1. Bi2CrInO6 in R3: SevenNet-l3i5 (machine-learned potential) average volume per atom 14 Å^3/atom
2. NbSnPt$_2$Se$_8$ (niobium tin platinum selenide) in No. 10: r2SCAN+rVV10 (remark: without LO-TO splitting) highest optical phonon frequency at Γ 241 cm-1
3. MoTi$_3$CN$_3$ in No. 25: LAK electronic density of states near the Fermi level (within about 0.2 eV) 0.410 states/eV per atom
4. LiVTe$_2$ (lithium vanadium telluride) in No. 194, biaxially strained by +1% in the (0001) plane: PBEsol average volume per atom 21 Å^3/atom
5. potassium hexafluoroiridate(V) in No. 166: WC max. atomic spin moment m$_s$ 1.240 Bohr magnetons
6. intermetallic TaZrMn$_4$ in No. 216, in the unit cell of HfZrMn$_4$: PBEsol (remark: without LO-TO splitting) highest optical phonon frequency at Γ 325 cm-1
7. Na$_2$KSbS$_2$Se$_2$ in No. 42: r2SCAN (remark: doubtful: the cell and its end members may not have kept one structure) mixing energy relative to Na$_3$SbS$_2$Se$_2$ and K$_3$SbS$_2$Se$_2$ in the Fmm2 structure -22.00 meV/atom
8. AsF$_4$ in No. 1, at a pressure of 6 GPa: G0W0+BSE E$_b$ (lowest direct exciton) 2.749 eV, energy of the lowest optically active exciton 6.331 eV, real part of the complex refractive index at 589 nm with excitonic effects 1.623
9. LiCu$_3$TiTe$_4$ (lithium copper titanium telluride) in No. 215, biaxially strained by +4.5% in the (111) plane: PET-MAD-S 1.6 (machine-learned potential) average volume per atom 26 Å^3/atom
10. Mo2Mn3Si in R-3m: r2SCAN+rVV10 electronic density of states near the Fermi level (within about 0.2 eV) 0.671 states/eV per atom, electron spin polarization in an energy window around E$_F$ 60.61 %, max. atomic spin moment m$_s$ 1.837 Bohr magnetons
11. ZnAu$_2$SiSe$_4$ in No. 82: r2SCAN (remark: without LO-TO splitting) highest optical phonon frequency at Γ 377 cm-1
12. Pb$_6$SSe$_4$Te in No. 156: MVS calculated minimum vertical band gap 0.600 eV